A surface Si atom (bonded to 3 Co and 2 Si, and to Cl and Hf of the adsorbate; level with the adsorbate-free surface's top heavy atom; one of 2 alike) beside intact adsorbed HfCl4 on uncovered (111) face of CoSi2 with a terminal silicon–cobalt–silicon trilayer (adsorbed at a surface density of 0.91 × 10¹⁴ per cm²) was studied in PBEsol ΔSCF on r2SCAN+rVV10 geometries (remark: its lab check passed, but had no case like this; at best metastable, as a reacted form is lower), where its core-level Si 2p3/2 binding energy (from the Fermi level, calibrated to one measured line) equals 99.60 eV and its core-level Si 2p3/2 binding-energy shift (relative to the substrate's own line) equals 0.03 eV.